[r²SCAN] Li₇In₂(101̄1) slab (space group P3̄m1, No. 164): work function = 2.93 eV
[r²SCAN] Y₃Au₄Ga₇(011) slab (space group Immm, No. 71): work function = 3.91 eV
[r²SCAN] L21 Co₂TiSn(331) slab: work function = 3.87 eV
[r²SCAN] Ti₇Ni₆(101̄7) slab (space group R3̄m, No. 166): work function = 3.90 eV
[r²SCAN] YCuSb₂(101) slab (space group P4/nmm, No. 129): work function = 4.54 eV
[r²SCAN] MnAlSi(110) slab (space group I4mm, No. 107), without spin polarization: work function = 4.30 eV
[r²SCAN] Ni₅Pt₄(301) slab (space group I4/mmm, No. 139): work function = 5.05 eV
[r²SCAN] Co5Ga6 (space group Immm), (011) surface: work function = 4.15 eV
[r²SCAN] YCo3Ni2 (space group P6/mmm), (20-21) surface: work function = 3.92 eV
[r²SCAN] Li₂In₅(100) slab (space group C2/m, No. 12): work function = 3.72 eV
[r²SCAN] ScNiIrSi₃(114) slab (space group I4/mmm, No. 139), without spin polarization: work function = 4.50 eV
[r²SCAN] Sc3Zr2In3 (space group Immm), (114) surface: work function = 3.97 eV
[r²SCAN] CaZnSi(101̄3) slab (space group P6₃/mmc, No. 194): work function = 3.23 eV
[r2SCAN+rVV10] KSrN₄(101) slab (space group I4₁/amd, No. 141): work function = 1.49 eV
[r2SCAN+rVV10] ordered Ta₀.₇₅Nb₀.₂₅(210) slab (space group Fm3̄m, No. 225): work function = 4.17 eV
[r²SCAN] Sr₃Zn₂As₄(201̄) slab (space group C2/m, No. 12): work function = 2.26 eV
[r²SCAN] Y₂Os₃B₅(100) slab (space group C2, No. 5): work function = 3.29 eV
[r²SCAN] Gd6RuBi2 (space group P-62m), (10-10) surface: work function = 3.13 eV
[r²SCAN] Nd₄InTe₃(100) slab (space group I4/mmm, No. 139): work function = 3.25 eV
[r²SCAN] GdPb(211) slab (space group P4/mmm, No. 123): work function = 3.19 eV
[r²SCAN] Fe₂Co₃Si(100) slab (space group Cmmm, No. 65): work function = 4.87 eV
[r²SCAN] B2 MgAg(211) slab (space group Pm3̄m, No. 221): work function = 3.68 eV
[GGA-PBEsol] full-Heusler Ni₂MnSb(111) slab: work function = 4.81 eV
[r²SCAN] Pd3B (space group C2/m), (001) surface: work function = 4.73 eV
[r²SCAN] Ta₆Nb₅Rh(100) slab (space group Immm, No. 71): work function = 4.64 eV
[r²SCAN] ordered Ta₀.₂₅Nb₀.₇₅C(201) slab (space group Cmmm, No. 65): work function = 3.61 eV
[r²SCAN] ThRhCd₂(170) slab (space group Cmcm, No. 63): work function = 3.57 eV
[r²SCAN] Nd2Co2In (space group Cmmm), (061) surface: work function = 3.59 eV
[r²SCAN] Co₃Sn₄(001) slab (space group C2/m, No. 12): work function = 4.08 eV
[r²SCAN] NdAg₂Si₂(103) slab (space group I4/mmm, No. 139): work function = 4.02 eV
[r²SCAN] TiNb₃S₆(0001) slab (space group P6₃22, No. 182): work function = 3.21 eV
[r²SCAN] Na₂Pd₆B(331) slab (space group Fm3̄m, No. 225): work function = 4.00 eV